DFT results

With r2SCAN+rVV10, we obtain for H-terminated Si(110) (one H per top Si atom) with 4.8 H per nm² replaced by F (surface unit cell of 1.25 nm²) a back bonds broken per computational cell of 0.0.
With scalar-relativistic PBE0, we obtain for an isolated pair of neutral B and Tc atoms (lowest electronic state found, relative to the separate atoms) (remark: not checked against measurements) an energy relative to the separated atoms at R = 0.4 Å of 868.6 eV, an energy relative to the separated atoms at R = 0.45 Å of 625.9 eV, an energy relative to the separated atoms at R = 0.5 Å of 462.4 eV, an energy relative to the separated atoms at R = 0.6 Å of 265.9 eV, an energy relative to the separated atoms at R = 0.7 Å of 156.4 eV and an energy relative to the separated atoms at R = 0.8 Å of 91.51 eV.
With scalar-relativistic PBE0, we obtain for the isolated neutral K–Os diatomic system (most stable electronic state found, E = 0 for the dissociated atoms) (remark: not checked against measurements; lacks spin-orbit coupling, which matters here) an energy relative to the separated atoms at R = 1 Å of 140.7 eV, an energy relative to the separated atoms at R = 1.1 Å of 88.97 eV, an energy relative to the separated atoms at R = 1.2 Å of 57.12 eV, an energy relative to the separated atoms at R = 1.3 Å of 36.87 eV, an energy relative to the separated atoms at R = 1.4 Å of 23.70 eV and an energy relative to the separated atoms at R = 1.5 Å of 14.82 eV.
Calculations on the [MoO3(C6H4O2)]²⁻ dianion in the aqueous phase (distorted trigonal bipyramidal, singlet, ligand bound by 2 phenolic O; ligand, in any protonation state: catecholate) with B3LYP-D4/C-PCM with no outer waters yield a shortest bond length from Mo to the ligand's phenolic O of 2.066 Å, a longest bond length from Mo to the ligand's phenolic O of 2.155 Å, a shortest bond length from Mo to oxo of 1.751 Å and a longest bond length from Mo to oxo of 1.757 Å.
Calculations on a V_O centre in the near-interface region of the Al2O3/4H-SiC(0001) system (4.3 Å deep in a-Al2O3 on C-face 4H-SiC (000-1), interface 2, 3 Al neighbours) with hybrid DFT (HSE06) (remark: one site in one model; a metastable level; not converged with the cell's size; a lower structure may be missing; this method missed its lab check) yield a thermodynamic transition level ε(+2/+1) relative to the 4H-SiC valence band maximum of 1.58 eV, a +2/+1 charge-transition level with respect to the 4H-SiC CBM, positive below it of 1.55 eV, a (+2/+1) charge transition level above the VBM of amorphous Al2O3 of 3.63 eV and an E_c − E(+2/+1), amorphous Al2O3 of 1.80 eV.
Calculations on the reactant complex of the gas-phase ligand exchange Ir(C2H4)2Cp + AlH3 → IrH(C2H4)2 + AlH2Cp (in the singlet electronic state) with r2SCAN-D4//ωB97X-D3(BJ) (remark: not checked against measurements) yield a relative enthalpy at 298 K (vs. separated reactants) of -78.1 kJ/mol.
Calculations on the band of the rock of NH2 bonded to Si (3 modes per cell) at the reacting site before the step N-H* + HfCp(NMe2)3 → N-Hf(C5H5)(NMe2)2* + HNMe2 on β-Si3N4(0001) functionalized with NH2 at 6.0/nm² and NH at 6.0/nm² (1.5 nm² supercell) with DFT (PBEsol) (remark: such values missed their lab check in r2SCAN+rVV10) yield a harmonic band position averaged over modes with intensities as weights of 869 cm^-1.
With DFT (r2SCAN), we obtain for off-center C on the Si site in Pt2Si [I4/mmm, #139] (remark: not checked against measurements) a formation energy relative to the most stable C site in the extreme Pt-rich limit, where a native defect has zero formation energy of 0.00 eV, a formation energy relative to the most stable C site in the extreme Si-rich limit, where a native defect has zero formation energy of 3.05 eV and a formation energy above that of the most favorable C site, for chemical potentials at the middle of their allowed range of 0.76 eV.
Calculations on an O atom (neighbours In at 2.10 Å (which has 5 O), In at 2.18 Å (5 O), In at 2.18 Å (5 O), In at 2.52 Å (6 O)) in amorphous 10:1:1 indium-gallium-zinc oxide (sample 3, generated by quenching, no defect introduced, smeared by 1 eV, energy axis anchored to the peak position measured for ZnO) with r2SCAN with a full core hole (remark: not checked against measurements; a learned potential made the glass) yield an O K-edge absorption cross section at the 1st of 4 peaks of 1.15 Mb, an absolute height of the 2nd of 4 peaks in the oxygen K-edge absorption spectrum of 0.80 Mb, an O K-edge absorption cross section at the 3rd of 4 peaks of 0.78 Mb and a σ_abs at the 4th of 4 O K-edge maxima of 0.42 Mb.
With r2SCAN+rVV10//rev-vdW-DF2, we obtain for O2* dissociation to 2 O* on Pt(111) (remark: the same calculation in rev-vdW-DF2 missed its lab check; may include the slab's own magnetism) a forward barrier E_a,fwd, referenced to the adsorbed reactant of 0.36 eV and an E_TS − E(gas-phase reactant) of -0.58 eV.
Calculations on As-site C neighboring H at an interstitial site (C_As–H_i) in zinc-blende GaAs (lowest formation energy configuration for each q) with DD-r2SCAN yield a relaxation volume of the defect with charge 0 of -11.4 Å3, a biaxial strain coefficient of the formation energy, (001) plane, tensile strain positive, charge state q = 0 of 61 meV/%, a dE_f/dε for uniaxial stress ∥ [110] (ε > 0 in tension, q = 0, min. over orientations) of 3 meV/% and a strain derivative of the defect formation energy for uniaxial stress along [110] (tensile strain positive), charge state 0, maximum over defect orientations of 57 meV/%.
Calculations on the silicon nitride wet-etch step in which aqueous HF with H3PO4 breaks the Si-N bond of the model cluster Si(NHSiH3)3-NH2 (extra explicit H2O: 3, etchant: 1 mol/L, preassociated, mechanism: associative) with LC-ωPBE-D3(BJ)/SMD//B3LYP-D4 (remark: this method missed its lab check; the change with temperature is unreliable; ωB97M-V's Si-N barriers are far below those from measured etch rates) yield a log10 of the reaction rate per bond in 1/s from the Eyring equation at 80 °C with the preassociated etchant complex at 1 M of 2.2 and a log10 of the reaction rate per bond in 1/s from the Eyring equation at 160 °C with the preassociated etchant complex at 1 M of 4.3.